crystal; symmetry; case; functional; remark; ω_max(Γ) [1/cm]
potassium nitrite; Amm2; -; vdW-DF3-opt2; without LO-TO splitting; 1290
Ga1 Hg1 Sb1 Te1; R3m; -; GGA-PBEsol; without LO-TO splitting; 206
RhNiZn2; P4/mmm; -; GGA-PBEsol; without LO-TO splitting; 280
Ir2 Nb3 Ti3; R32; -; MACE-MPA-0 (machine-learned potential); without LO-TO splitting; 287
Al1 As3 Ga1 In2 P1; Cm; -; SevenNet-0+D3(BJ) (machine-learned potential); without LO-TO splitting; 371
FeAuF6; R-3; -; GGA-PBEsol; without LO-TO splitting; 503
Al1 Ga5 P4 Sb2; Pmm2; +1.5% biaxial strain in the (001) plane, other dimensions held; r2SCAN meta-GGA; without LO-TO splitting; 397
Co8 Cr1; I4/mmm; -; GGA-PBEsol; "doubtful; without LO-TO splitting"; 274